Calculated properties

TaCp(NH)(CO)2 adsorbed on N-terminated ε-TaN(10-11) / rev-vdW-DF2 (remark: some starts fell apart, so it may be short-lived) / closest Ta(ads)–N(surf) contact 2.19 Å / d_min(Ta_ads-Ta_surf) 2.91 Å / closest C(ads)–Ta(surf) contact 2.21 Å / closest O(ads)–Ta(surf) contact 2.03 Å / closest N(ads)–Ta(surf) contact 2.13 Å / maximum Ta-C bond length within the adsorbate 2.41 Å